Computed values

CdZnBr4 in C2/m, sheet, 2 layers; PET-OMAD-S+D3(BJ) (machine-learned potential); cleavage energy Ecl 0.34 J/m^2
PtS2 in P-3m1, sheet, 3 layers; PET-OMat-S+D3(BJ) (machine-learned potential); cleavage energy Ecl 0.64 J/m^2
indium(II) telluride (InTe) in R3m, atomically thin sheet, 1-layer; PET-MAD-S 1.6+D3(BJ) (machine-learned potential); cleavage energy Ecl 0.30 J/m^2
Zn₂GeP₂Cl₂ in C2, atomically thin sheet, 1-layer; revPBE+D3(BJ); cleavage energy Ecl 0.56 J/m^2
Hf₃ZrSSe₇ in Cm, atomically thin sheet, thickness of 2 layers; PET-MAD-S 1.6+D3(BJ) (machine-learned potential); cleavage energy Ecl 0.34 J/m^2
WMoSSe₃ in Pmn2₁, atomically thin sheet, thickness of 4 layers; PET-OMat-S+D3(BJ) (machine-learned potential); cleavage energy Ecl 0.57 J/m^2
indium(II) sulfide (InS) in R3m, atomically thin sheet, thickness of 4 layers; PBE+D3(BJ); cleavage energy Ecl 0.31 J/m^2
copper tin oxide (CuSnO₂) in P4mm, atomically thin sheet, thickness of 2 layers; PBE+D3(BJ); cleavage energy Ecl 0.39 J/m^2